Calculated properties

compound; symmetry; method; remark; result
Ba6PtO5; C2/m; DFT (r2SCAN); -; m_e* 0.97 mₑ
Sb2O2BrCl; P4mm; r2SCAN with spin–orbit coupling; -; "magnitude of the valence-band spin splitting 45 meV; SOC-induced conduction-band spin splitting 0.00 meV; conduction-band spin-splitting coefficient α 0.07 eV Å"
YRuIrSi2; I-4m2, No. 119; DFT (r2SCAN); -; "rigidity modulus 107 GPa; Young's modulus (Y) 267 GPa; transverse contraction ratio 0.25; density ρ 8.85 g/cm^3; bulk modulus B 175 GPa; universal anisotropy index A^U 0.13"
GdMn12; Imm2; DFT (r2SCAN); -; worst-axis ρ_0λ 131 ×10⁻¹⁶ Ω m²
VSbTe4; C2/m, No. 12; r2SCAN+rVV10; -; bulk modulus K 31 GPa
beta-Li3TaO4; C2/c, No. 15; DFT (r2SCAN); -; "ratio of bulk modulus to shear modulus 1.57; longitudinal speed of sound 5.63 km s⁻¹; sound velocity v_T (shear mode) 3.31 km s⁻¹; mean acoustic wave velocity 3.67 km s⁻¹; Debye temperature 519 K; minimum lattice thermal conductivity κ_min 1.5 W/(m K)"
Pd4Au3Sn; I4/mmm, No. 139; DFT (r2SCAN); -; "Drude plasma energy ħΩ_p 5.55 eV; Fermi velocity v_F (rms) 7.33 ×10⁵ m/s; λ × ρ_0 12.6 ×10⁻¹⁶ Ω m²; min. plasma freq. 5.28 eV; largest intraband plasma frequency 6.06 eV; ρλ product along the best axis 11.4 ×10⁻¹⁶ Ω m²"
Fe6CoAl; Cmmm, No. 65; DFT (r2SCAN); -; density of states at the Fermi level 0.40 per eV per atom
ScRh6SiP3; P-6, No. 174; DFT (r2SCAN); -; "CIELAB lightness 77; CIELAB a* -3; yellowness (b*) 3; metric chroma C*_ab 4"
Pd4PtSn10; R-3m; DFT (r2SCAN); -; "average Bader volume of Pd 21.0 Å3; average Bader volume of Pt 24.8 Å3; average Bader volume of Sn 23.1 Å3"
C26H26Cd2N4O10; P-1, No. 2; r2SCAN+rVV10; -; formation enthalpy -0.39 eV per atom
Sr2Mg5In5; Pmmm, No. 47; DFT (r2SCAN); -; "imaginary part of the dielectric constant due to interband transitions at 3 eV 9.4; imaginary part of the dielectric constant due to interband transitions at 5 eV 2.4"
Nb2PtAl3; P6_3/mmc, No. 194; DFT (r2SCAN); -; "CIELAB lightness 77; CIELAB a* 0.00; yellowness (b*) -1; metric chroma C*_ab 1"
NaTl2RhCl6; Fm-3m, No. 225; r2SCAN with spin–orbit coupling; -; "magnitude of the valence-band spin splitting 0.00 meV; k-linear spin-splitting coefficient of the valence band 0.00 eV Å; SOC-induced conduction-band spin splitting 0.00 meV; conduction-band spin-splitting coefficient α 0.00 eV Å"
K3GaS3; P2_1/c, No. 14; r2SCAN+rVV10; -; "pressure coefficient of the band gap dE_g/dP 175 meV/GPa; calculated slope of E_g versus the natural logarithm of volume -3.96 eV; calculated V(∂E_g^dir/∂V) -3.96 eV; bulk modulus B 22.5 GPa"
Pu2Ti2O7; C2/m, No. 12; r2SCAN+U; -; largest spin magnetic moment in an atom-centered sphere 4.38 μB
CoGe2; I4/mcm; DFT (r2SCAN); -; "stiffness coefficient c11 304 GPa; stiffness coefficient c12 65.5 GPa; stiffness coefficient c13 73.3 GPa; stiffness coefficient c33 261 GPa; stiffness coefficient c44 54.9 GPa; stiffness coefficient c66 91.2 GPa"
LiHfIrSi; F-43m, No. 216; DFT (r2SCAN); -; formation enthalpy -0.87 eV per atom
C4H6CdClN3O3S; P-1, No. 2; r2SCAN+rVV10; -; "stiffness coefficient c45 -1.8 GPa; stiffness coefficient c46 3.3 GPa; stiffness coefficient c56 -0.3 GPa"
LaGaSe2; Cm, No. 8; r2SCAN+rVV10; -; "rigidity modulus 39.1 GPa; Young's modulus (Y) 97.1 GPa; transverse contraction ratio 0.24; density ρ 6.16 g/cm^3; bulk modulus B 62.0 GPa; universal anisotropy index A^U 0.24"
CaPdIn5; P4/mmm; DFT (r2SCAN); -; "Drude plasma energy ħΩ_p 5.76 eV; Fermi velocity v_F (rms) 9.34 ×10⁵ m/s; λ × ρ_0 14.9 ×10⁻¹⁶ Ω m²; min. plasma freq. 5.04 eV; largest intraband plasma frequency 6.08 eV; ρλ product along the best axis 13.6 ×10⁻¹⁶ Ω m²"
La2NiN3; Immm; DFT (r2SCAN); -; "real part ε_1 of the complex permittivity for 633 nm light 8.0; imaginary part of the dielectric function at 633 nm 6.6"
BaCa2Al9; R-3m, No. 166; DFT (r2SCAN); -; "stiffness coefficient c11 100 GPa; stiffness coefficient c12 36.3 GPa; stiffness coefficient c13 36.5 GPa; stiffness coefficient c33 119 GPa; stiffness coefficient c44 36.7 GPa; stiffness coefficient c14 -7.0 GPa"
C6H8O2; C2/m, No. 12; r2SCAN+rVV10; -; "effective electron mass in the b direction 0.67 mₑ; effective mass of electrons at an angle of 3° to the crystallographic c axis 1.4 mₑ; electron mass in a direction 3° away from the perpendicular to the b–c plane 1.7 mₑ"
CuSiF6; P-1; hybrid DFT (HSE06); -; calculated band gap 4.80 eV
La5O4(TeO3)2Cl3; C2/m, No. 12; DFT (r2SCAN); -; "average Bader volume of La 19.1 Å3; average Bader volume of Te 19.7 Å3; average Bader volume of Cl 33.0 Å3; average Bader volume of O 14.9 Å3"
Ta2PdSe4S2; C2/m, No. 12; r2SCAN+rVV10; metallic, and in good metals electrons carry most of the heat; "ratio of bulk modulus to shear modulus 1.84; longitudinal speed of sound 3.13 km s⁻¹; sound velocity v_T (shear mode) 1.76 km s⁻¹; mean acoustic wave velocity 1.95 km s⁻¹; Debye temperature 209 K; minimum lattice thermal conductivity κ_min 0.48 W/(m K)"
AgGa8; I4/mmm, No. 139; DFT (r2SCAN); -; "absorption cross section per unit volume of a small sphere in water from 400 to 700 nm 2.7 μm²/μm³; absorption cross section per unit volume of a small sphere in water from 700 to 1350 nm 0.75 μm²/μm³"
Li2CeNpSe4; P2/m, No. 10; DFT (r2SCAN); -; "energy separation to the next valence band of the same spin 0.00 eV; energy separation between the spin-up and spin-down valence-band maxima 1.56 eV"
MnCu12Ga3; P4/mmm, No. 123; DFT (r2SCAN); -; "Mn 3d orbital occupancy per atom 5.5; Mn 3d-band center vs. E_F (occupied states) -3.39 eV; Cu 3d orbital occupancy per atom 9.7; Cu 3d-band center vs. E_F (occupied states) -3.36 eV; Ga 4s orbital occupancy per atom 1.4; Ga 4s-band center vs. E_F (occupied states) -7.19 eV"
ScMg3Cu8; P3m1; DFT (r2SCAN); -; volume 14.2 Å^3/atom
Sr2TaPt7P3; I-4m2, No. 119; DFT (r2SCAN); -; "imaginary part of the dielectric constant due to interband transitions at 3 eV 14; imaginary part of the dielectric constant due to interband transitions at 5 eV 7.5"